DFT results

Formula & Case & Theory & Remark & Solution energy of Lu taking up bixbyite Lu$_2$O$_3$ and giving off monoclinic ZrO$_2$ [eV per Lu] \\
\hline
unsupported (001) nanosheet comprising 6 cationic layers of orthorhombic Pca21-ZrO$_2$ & polar direction c, 1×2 lateral cell, positive face capped with 2 OH⁻ and negative face with 2 H⁺, 2 Lu atoms on the Zr sublattice and 1 vacant O site per 53 Å² cell, dopants confined to the outermost cation layer of the negative-polarity face & one-shot HSE06 on r2SCAN+rVV10 orbitals and geometries & not checked against measurements & -0.250 \\